Simulation summary

## short-circuited WN(0001)/Al0.86Sc0.14N(0001)/WN(0001) capacitor with a wurtzite film and N-terminated electrodes, 8 cation planes thick, ordered alloy with zigzag chains of the rarer cation, NiAs-type WN strained to fit the film, abrupt single-domain model, at the interface that the polarization points away from
r2SCAN+rVV10 results
remark: not checked against measurements; an electrode reconstructed
number of contacts per unit area between film Sc and electrode N atoms: 1.6 per nm²
d_min(Sc_film–N_electrode): 2.16 Å
mean contact distance between the film's scandium and the electrode's nitrogen atoms: 2.16 Å
number of contacts per unit area between film Sc and electrode W atoms: 4.9 per nm²
d_min(Sc_film–W_electrode): 3.45 Å
mean contact distance between the film's scandium and the electrode's tungsten atoms: 3.69 Å